Calculated properties

We ran r²SCAN on monoclinic Fe3MnP4O16 (Pm, #6) and found that its largest spin moment on one atom is 4.170 μB. We ran PBE+U on orthorhombic CrIn2O3 (Pnma, #62) and found that its largest spin moment on one atom is 2.960 μB. We ran r²SCAN on a two-dimensional crystal of cobalt dichloride (CoCl2) and found that its largest spin moment on one atom is 2.608 μB. We ran PBE+U on rhombohedral MnNi6Ag6O14 (R-3, #148) and found that its largest spin moment on one atom is 3.330 μB. When triclinic V2TiAg6F18 (P1, #1) is calculated with PBE+U, the largest spin moment on one atom is 1.010 μB. When AgZnVF6 (P-31c) is calculated with PBE+U, the largest spin moment on one atom is 1.890 μB. When rhombohedral CrRb2Ge3O9 (R3, #146) is calculated with r²SCAN, the largest spin moment on one atom is 2.060 μB. When monoclinic MoSeO4 (P2/m, #10) (under an applied pressure of 7.5 GPa) is calculated with GGA-PBEsol (remark: doubtful), the largest spin moment on one atom is 0.951 μB.